{"compound": "AlGaSb₂", "space_group": "P4̄m2", "system": "ruthenium-on-gallium substitution (Ru_Ga), alloy with ordered site occupancies", "method": "DFT-HSE06", "maximum stable charge state [e]": 1}